Calculated properties

We ran MACE-MPA-0 (machine-learned potential) on TaMo5Ir2 in P-4m2 and found that its volume is 15.6 Å³ per atom. We ran SevenNet-0 (machine-learned potential) on C15 Co2La in Fd-3m and found that its volume is 16.4 Å³ per atom. We ran r2SCAN on I4Na2Se in I4/mmm and found that its orientationally averaged effective hole mass (harmonic average) is 1.565 mₑ. We ran MACE-MPA-0 (machine-learned potential) on BaIrNiZn in R3m and found that its formation enthalpy is -0.19 eV/atom. We ran PBEsol on Cu2GePd3 in Cmmm and found that its DOS within ~0.2 eV of E_F is 0.268 states/eV per atom. We ran HSE06 on MgYCu4 in F-43m and found that its volume is 15.9 Å³ per atom. When LuN2Sc in R3m is calculated with PET-MAD-S 1.6 (machine-learned potential) (remark: without LO-TO splitting), the top zone-centre optical mode is 632 cm⁻¹. We ran r2SCAN+D3(BJ)-ATM on BaCaF6Sr in Imm2 and found that its volume is 16.3 Å³ per atom. We ran N12 on PPbSr in P4/nmm (under 1.5 GPa) and found that its volume is 28.3 Å³ per atom. When IrMoO6Ru in P3m1 ((0001) in-plane biaxial strain of -0.5%) is calculated with mBEEF, the magnetic moment per atom is 0.22 μ_B/atom. We ran HSE06 on B19 PtTi (under +1.12% shear between [100] and [010]) and found that its lowest ω_opt(Γ) (< 0 if imaginary) is 74.90 cm⁻¹. We ran r2SCAN on NiAs-type NbS in P63/mmc (ε_[1-100] = +1%, uniaxial) and found that its avg. transverse strain ε_T is -0.321 %. When Pb3CdS2Se2 in R3m (+3.6% shear strain between [11-20] and [1-100]) is calculated with SG4, the ΔE vs. the undeformed cell is 2.367 meV per atom and the shearing stress is 0.830 GPa. When ordered Ti0.25Hf0.25Zr0.5 in P4/mmm is calculated with PBEsol+SOC, the volume is 20.6 Å³ per atom. We ran PBEsol+D3 on GaAlSTeSe in P1 and found that its formation enthalpy is -0.63 eV/atom. When AlIn3N6Sc2 in P3m1 is calculated with HSE06, the calculated smallest direct gap is 2.855 eV.